With r²SCAN+rVV10, we obtain for KHgSb (space group No. 194) a Vzz(Hg) of 44.6 ×10²¹ V/m² and a quadrupole asymmetry parameter for mercury of 0.00.

With r²SCAN, we obtain for BaPtZn2 (space group Cmcm) a Vzz(Pt) of 24.1 ×10²¹ V/m² and a quadrupole asymmetry parameter for platinum of 0.48.

Calculations on BaAuIn2Al (space group No. 107) with r²SCAN yield a Vzz(Au) of -9.94 ×10²¹ V/m² and a quadrupole asymmetry parameter for gold of 0.00.

With r²SCAN, we obtain for Mg2NbIr5B2 (space group No. 127) a Vzz(B) of 0.15 ×10²¹ V/m², a quadrupole asymmetry parameter for boron of 0.05, an abs(CQ) for B of 0.149 MHz and a highest ν_NQR(B) of 0.075 MHz.

With r²SCAN, we obtain for Zr2MnOs3 (space group R-3m) a Vzz(Os) of -22.8 ×10²¹ V/m², a quadrupole asymmetry parameter for osmium of 0.53, an abs(CQ) for Os of 474 MHz and a highest ν_NQR(Os) of 248 MHz.

With r²SCAN, we obtain for Fe3Pd3Pt2 (space group Pmmm) a Vzz(Pt) of -5.79 ×10²¹ V/m² and a quadrupole asymmetry parameter for platinum of 0.87.

With r²SCAN, we obtain for MgZr2Au (space group No. 99) a Vzz(Au) of -7.37 ×10²¹ V/m² and a quadrupole asymmetry parameter for gold of 0.00.

Calculations on Pt2AuZn6 (space group No. 12) with r²SCAN yield a Vzz(Pt) of -3.42 ×10²¹ V/m², a quadrupole asymmetry parameter for platinum of 0.46, a Vzz(Au) of 14.6 ×10²¹ V/m², a quadrupole asymmetry parameter for gold of 0.30, an abs(CQ) for Au of 193 MHz and a highest ν_NQR(Au) of 98.1 MHz.

With r²SCAN+rVV10, we obtain for spinel Yb2CdSe4 a Vzz(Cd) of 0.75 ×10²¹ V/m², a quadrupole asymmetry parameter for cadmium of 0.02, a Vzz(Se) of 11.3 ×10²¹ V/m² and a quadrupole asymmetry parameter for selenium of 0.10.

Calculations on ZrIrSi2 (space group No. 63) with r²SCAN yield a Vzz(Ir) of 16.8 ×10²¹ V/m² and a quadrupole asymmetry parameter for iridium of 0.74.

With r²SCAN, we obtain for Zr3NiIr2Zn3 (space group P-62m) a Vzz(Ir) of 29.1 ×10²¹ V/m², a quadrupole asymmetry parameter for iridium of 0.00, an abs(CQ) for Ir of 573 MHz and a highest ν_NQR(Ir) of 287 MHz.

Calculations on Fe6Pd5Pt (space group Immm) with r²SCAN yield a Vzz(Pt) of 2.65 ×10²¹ V/m² and a quadrupole asymmetry parameter for platinum of 0.40.